| formula | space group | method | result |
|---|---|---|---|
| GdHoO2Se | P3m1 | r2SCAN | average net Bader charge per Gd atom 2.04 e; average net Bader charge per Ho atom 2.09 e; average net Bader charge per O atom -1.40 e; average net Bader charge per Se atom -1.33 e |
| rhombohedral IrLaAs₂ | R-3m | r2SCAN | average net Bader charge per La atom 1.56 e; average net Bader charge per Ir atom -0.43 e; average net Bader charge per As atom -0.57 e |
| monoclinic AcY₂LaSe₄ | P2/m | r²SCAN+rVV10 | average net Bader charge per La atom 1.40 e; average net Bader charge per Y atom 1.75 e; average net Bader charge per Ac atom 1.57 e; average net Bader charge per Se atom -1.62 e |
| Ti3NiIr2InAl2 | Amm2 | r2SCAN | average net Bader charge per Ti atom 1.45 e; average net Bader charge per Ni atom -2.34 e; average net Bader charge per Ir atom -2.59 e; average net Bader charge per In atom -0.06 e; average net Bader charge per Al atom 1.61 e |